Calculated properties

Q: What does r2SCAN+rVV10 give for Rb2Ag2ZrTeS3 [P1]?
A: The mean Bader basin volume (Rb) is 28.9 Å³, the mean Bader basin volume (Ag) is 22.8 Å³, the mean Bader basin volume (Zr) is 14.4 Å³, the mean Bader basin volume (Te) is 44.4 Å³ and the mean Bader basin volume (S) is 32.4 Å³.

Task: estimate the r²SCAN result for BaPdGe [P2_13].
Answer: mean Bader basin volume (Ba) 28.1 Å³, mean Bader basin volume (Pd) 26.0 Å³ and mean Bader basin volume (Ge) 24.7 Å³

Task: estimate the r²SCAN result for Zr3Cu4Sn4 [Immm].
Answer: mean Bader basin volume (Zr) 16.5 Å³, mean Bader basin volume (Cu) 14.9 Å³ and mean Bader basin volume (Sn) 23.8 Å³

Task: estimate the r²SCAN result for PdAsO4 [C2/c].
Answer: mean Bader basin volume (Pd) 17.3 Å³, mean Bader basin volume (As) 7.7 Å³ and mean Bader basin volume (O) 15.8 Å³

Task: estimate the r²SCAN result for La2Co2Al [Cmmm].
Answer: mean Bader basin volume (La) 23.4 Å³, mean Bader basin volume (Co) 19.2 Å³ and mean Bader basin volume (Al) 27.2 Å³

Task: estimate the r²SCAN result for AmMg3P3 [P6_3/mmc].
Answer: mean Bader basin volume (Am) 21.1 Å³, mean Bader basin volume (Mg) 6.8 Å³ and mean Bader basin volume (P) 38.8 Å³

Task: estimate the r²SCAN result for Li3BiS3 [R-3].
Answer: mean Bader basin volume (Li) 3.7 Å³, mean Bader basin volume (Bi) 22.0 Å³ and mean Bader basin volume (S) 36.3 Å³

Q: What does r²SCAN give for K5WO6 [C2/m]?
A: The mean Bader basin volume (K) is 19.5 Å³, the mean Bader basin volume (W) is 8.8 Å³ and the mean Bader basin volume (O) is 16.2 Å³.

Task: estimate the r²SCAN result for BaScZn4 [P6/mmm].
Answer: mean Bader basin volume (Ba) 30.8 Å³, mean Bader basin volume (Sc) 12.0 Å³ and mean Bader basin volume (Zn) 22.7 Å³

Task: estimate the r²SCAN result for LaPtAs [I4_1md].
Answer: mean Bader basin volume (La) 21.4 Å³, mean Bader basin volume (Pt) 25.0 Å³ and mean Bader basin volume (As) 21.9 Å³

Task: estimate the r²SCAN result for CuSe3Br [Pmna].
Answer: mean Bader basin volume (Cu) 15.0 Å³, mean Bader basin volume (Se) 28.1 Å³ and mean Bader basin volume (Br) 33.1 Å³

Task: estimate the r²SCAN result for Cu3O2(AsO4) [Cmc21].
Answer: mean Bader basin volume (Cu) 10.4 Å³, mean Bader basin volume (As) 8.1 Å³ and mean Bader basin volume (O) 13.7 Å³

Q: What does r²SCAN give for V5MoAl2 [I4/mmm]?
A: The mean Bader basin volume (V) is 12.8 Å³, the mean Bader basin volume (Mo) is 19.2 Å³ and the mean Bader basin volume (Al) is 15.4 Å³.

Task: estimate the r²SCAN result for FrLiZnS2 [I-4m2].
Answer: mean Bader basin volume (Fr) 38.5 Å³, mean Bader basin volume (Li) 3.3 Å³, mean Bader basin volume (Zn) 13.8 Å³ and mean Bader basin volume (S) 31.9 Å³

Task: estimate the r2SCAN+U result for MnTiO3 [C2/m].
Answer: mean Bader basin volume (Mn) 11.2 Å³, mean Bader basin volume (Ti) 7.4 Å³ and mean Bader basin volume (O) 13.4 Å³

Q: What does r2SCAN+rVV10 give for C15H12N6O3Zn [P-1]?
A: The mean Bader basin volume (Zn) is 8.8 Å³, the mean Bader basin volume (C) is 9.9 Å³, the mean Bader basin volume (O) is 14.7 Å³, the mean Bader basin volume (N) is 20.2 Å³ and the mean Bader basin volume (H) is 5.8 Å³.